Computed values

r²SCAN gives Cu3VSe2S2 [Cmm2, #35] a formation energy of -0.7 eV/atom.
DD-RSH-CAM with spin-orbit coupling predicts that RbSbTeO6 [Imma, #74] has a calculated band gap of 4.8 eV.
r²SCAN predicts that Sc2Rh3Au3 [P4mm, #99] has a bulk modulus of 166 GPa.
Boltzmann equation in r²SCAN+rVV10 gives CdZnPb2As4 [I-4] a mean width of the phonons, as a share of their frequency, in r2SCAN with dispersion forces at 300 K of 1.0 %.